1. ordered Cs$_{0.5}$K$_{0.5}$LiTe in P4mm, No. 99: r²SCAN directional harmonic mean hole mass ⟨1/m$_{h}$*⟩⁻¹ 0.812 m_e
2. Nb$_{4}$Mo$_{3}$Ni in Pmmm, No. 47: MACE-MPA-0 (machine-learned potential) Voigt–Reuss–Hill shear modulus 70.23 GPa, Hill-averaged Young's modulus 190.6 GPa, Poisson's ratio (Voigt–Reuss–Hill average) 0.357, longitudinal acoustic velocity (polycrystalline average) 5.902 km/s, polycrystalline shear wave velocity 2.783 km/s, elastic Debye temperature θ$_{D}$ 366.7 K
3. ordered In$_{0.75}$Al$_{0.25}$As$_{0.5}$Sb$_{0.5}$ in Cmm2, No. 35, +0.5% uniaxial strain along [010]: r²SCAN lowest optical phonon frequency at Γ (imaginary shown as negative) 46.02 cm-1
4. Sr4SnSi2GeO12 in P1: r²SCAN directional harmonic mean hole mass ⟨1/m$_{h}$*⟩⁻¹ 3.297 m_e, ω$_{max}$(Γ) of the simulation cell 1006 cm-1, enthalpy of mixing ΔH$_{mix}$ from the P21 end members Sr$_{2}$SiGeO$_{6}$ and Sr$_{2}$SnSiO$_{6}$ 3.105 meV/atom
5. Sn$_{2}$CGe in P6$_{3}$mc, No. 186, -1.2% biaxial strain in the (10-10) plane: OFR2 electronic DOS in a window of about ±0.2 eV centered on the Fermi energy 0.179 states/eV per atom
6. tetragonal scheelite BiVO$_{4}$ in I4$_{1}$/a, No. 88: GGA-PBEsol calculated electronic band gap 2.09 eV
7. Zr$_{2}$RuIn in P4/mmm, No. 123: r²SCAN lowest optical phonon frequency at Γ (imaginary shown as negative) 76.04 cm-1
8. Au2CuSbSe4 in I-42m: HSE E$_{f}$ -0.07 eV per atom
9. HfSSe in P3m1, No. 156, -3% biaxial strain in the (0001) plane: r²SCAN+D3(BJ) volume per atom 22.5 Å³ per atom
10. Ca2Zn3CdSe4Te2 in P1: GGA-PBEsol volume per atom 26.0 Å³ per atom
11. Ni3Ga in Pm-3m: HISS electronic DOS in a window of about ±0.4 eV centered on the Fermi energy 0.239 states/eV per atom, spin polarization P close to the Fermi level -6.57 %, maximum atom-resolved spin moment 0.548 μ_B
12. LaZn$_{3}$Si in Fmm2, No. 42: SevenNet-0 (machine-learned potential) volume per atom 19.0 Å³ per atom
13. Zr$_{2}$Se in P6$_{3}$/mmc, No. 194: HISS (remark: without LO-TO splitting) highest-frequency Γ mode without LO–TO splitting 258 cm-1
14. KSr$_{4}$ in R$\bar{3}$m, No. 166: GGA-PBEsol (remark: without LO-TO splitting) highest-frequency Γ mode without LO–TO splitting 103 cm-1
15. ordered In$_{1.5}$Ga$_{0.5}$BP$_{3}$ in P3m1, No. 156: GGA-PBEsol volume per atom 19.6 Å³ per atom
16. BaBr3 in P-1: HSE calculated direct band gap 3.047 eV